Stillinger-Weber (force field) run on trigonal HgZn5Se6 in P3m1 (remark: without LO-TO splitting) finished: highest Γ-point phonon frequency = 333 cm-1